Simulation summary

Task: estimate the GGA-PBEsol result for Mn3FeNi2 (P4/mmm, tetragonal).
Answer: mean atomic volume 11.4 Å3/atom

Q: What does optPBE-vdW give for SrCrO2 (P4/mmm, tetragonal) (+2% (100) biaxial strain)?
A: The total magnetic moment per atom is 0.00 μB/atom.

Task: estimate the r2SCAN+D3(BJ) result for C26H16 (P-1, triclinic).
Answer: wavenumber of the lowest-lying optical phonon at the Brillouin zone centre (negative if imaginary) 41.25 cm-1

Task: estimate the r²SCAN result for PuIn2 (Cmmm, orthorhombic) (+2.25% (100) biaxial strain) (remark: not the ground state; doubtful: it relaxed to a cell whose proportions differ from the given one's by over 8%).
Answer: mean atomic volume 26.6 Å3/atom

Task: estimate the GGA-PBEsol result for Fe9Al2Pt (P-3m1, trigonal).
Answer: mean atomic volume 11.8 Å3/atom

Task: estimate the r2SCAN+rVV10 result for In3Al2P2Sb3 (R3m, rhombohedral) (remark: doubtful: it includes the strain energy of another functional's geometry).
Answer: heat of formation -0.26 eV atom⁻¹

Task: estimate the SevenNet-l3i5 (machine-learned potential) result for Ru6CoCu (Pm-3, cubic).
Answer: mean atomic volume 13.4 Å3/atom

Task: estimate the GGA-PBEsol result for Pt4AsN7 (R3, rhombohedral).
Answer: mean atomic volume 10.4 Å3/atom

Task: estimate the GGA-PBEsol result for Ba2SrS3 (P-3m1).
Answer: hole effective mass (harmonic mean over directions) 0.538 mₑ, polycrystalline shear modulus in the Voigt-Reuss-Hill approximation 28.15 GPa, E_Hill 70.75 GPa, C11 82.88 GPa and C12 26.50 GPa

Q: What does HSE give for Mo3Au5 (Cmmm) (at 6 GPa)?
A: The mean atomic volume is 16.3 Å3/atom.

Task: estimate the OFR2 result for Rb2LiCdF6 (Fm-3m, cubic).
Answer: mean density of states in a window of roughly ±0.2 eV centred on E_F 0.740 states/eV per atom

Q: What does r²SCAN give for CrS (chromium monosulfide) (P6_3/mmc, hexagonal) (+2.4% (0001) biaxial strain)?
A: The mean density of states in a window of roughly ±0.2 eV centred on E_F is 1.062 states/eV per atom, the ⟨v_F⟩ is 2.512 10⁵ m/s, the largest atomic spin magnetic moment is 3.318 Bohr magnetons, the orbital contribution to the magnetic moment of the most magnetic element is -0.020 Bohr magnetons, the strain energy is 8.399 meV per atom and the average in-plane stress (tensile positive) is 3.380 GPa.
Measurements on unstrained CrS (monoclinic, C2/c) find an ordered moment of 3.4 μB (for Cr, neutron diffraction).

Task: estimate the GGA-PBEsol result for PtTeO (P4/mmm, tetragonal).
Answer: S-wave velocity of the polycrystalline material 1.912 km/s and Debye temperature Θ_D from the average sound velocity 249.7 K

Q: What does GGA-PBEsol give for Sc2InGa2N5 (I4mm, tetragonal)?
A: The mean atomic volume is 10.9 Å3/atom.

Task: estimate the r2SCAN+rVV10 result for Pb3CdTe4 (R-3m, rhombohedral).
Answer: wavenumber of the lowest-lying optical phonon at the Brillouin zone centre (negative if imaginary) 39.24 cm-1

Q: What does WC give for Pb2HgSn3S6 (C2/m, monoclinic)?
A: The mean atomic volume is 24.4 Å3/atom.

Q: What does r2SCAN+rVV10 give for Ta2Mo8AlNi (P-1, triclinic)?
A: The mean atomic volume is 15.5 Å3/atom.

Q: What does LDA give for SiCl4 (tetrachlorosilane) (I-43m, cubic) (at p = 2 GPa)?
A: The hole effective mass (harmonic mean over directions) is 1.274 mₑ.

Q: What does HSE give for Pb2SnO4 (I4/mmm) (at 3 GPa)?
A: The mean atomic volume is 14.8 Å3/atom.

Q: What does r²SCAN give for CrFe5Zn2 (I4/mmm, tetragonal) (remark: doubtful: it relaxed to a cell whose proportions differ from the given one's by over 8%)?
A: The wavenumber of the lowest-lying optical phonon at the Brillouin zone centre (negative if imaginary) is 109.4 cm-1.

Task: estimate the GGA-PBEsol result for La2Hf2O7 (lanthanum hafnium oxide) (C2/m, monoclinic).
Answer: computed E_g 4.07 eV
Measurements on La2Hf2O7 (Fd-3m) find a band gap of 5.6 eV (film, photoconductivity).

Q: What does rev-vdW-DF2 give for NiCl3 (nickel(III) chloride) (R-3, rhombohedral)?
A: The mean atomic volume is 20.4 Å3/atom.

Q: What does HSE give for Cd4Hg3S6Se (R3m)?
A: The heat of formation is -0.52 eV atom⁻¹.

Task: estimate the LDA result for Ag2CdGeTe3S (P1, triclinic) (P1 site ordering, fraction of unlike pairs = 50%) (remark: doubtful: it includes the strain energy of another functional's geometry).
Answer: heat of formation -0.06 eV atom⁻¹

Q: What does MACE-MPA-0+D3(BJ) (machine-learned potential) give for TiSiO4 (titanium orthosilicate) (Pmmm, orthorhombic) (remark: without LO-TO splitting)?
A: The ω_max(Γ) is 891 cm-1.

Task: estimate the GGA-PBEsol result for PdInSn4 (P4/mmm, tetragonal).
Answer: wavenumber of the lowest-lying optical phonon at the Brillouin zone centre (negative if imaginary) 40.07 cm-1

Task: estimate the r²SCAN result for Sr2SnTe3 (P-3m1) (on the lattice of Ca2SnTe3).
Answer: computed E_g 1.52 eV

Q: What does GGA-PBEsol give for Zn4MnSe4Te (I-4, tetragonal)?
A: The heat of formation is -0.52 eV atom⁻¹.

Task: estimate the LDA result for PtGeS (Pca2_1, orthorhombic) (remark: doubtful: it includes the strain energy of another functional's geometry).
Answer: heat of formation -0.73 eV atom⁻¹

Q: What does r2SCAN+rVV10 give for Na6CrFeSi2C2O14 (Pm, monoclinic) (+2.25% shear, axes [010] and [100]) (remark: not the ground state)?
A: The largest atomic spin magnetic moment is 4.015 Bohr magnetons.

Task: estimate the rev-vdW-DF2 result for SnSSe (P63mc).
Answer: heat of formation -0.41 eV atom⁻¹

Task: estimate the MACE-MPA-0 (machine-learned potential) result for Sc3CoIn (P6_3/mmc, hexagonal).
Answer: polycrystalline shear modulus in the Voigt-Reuss-Hill approximation 33.23 GPa, E_Hill 84.47 GPa, C11 98.07 GPa, C12 39.13 GPa, C13 43.01 GPa and C33 107.3 GPa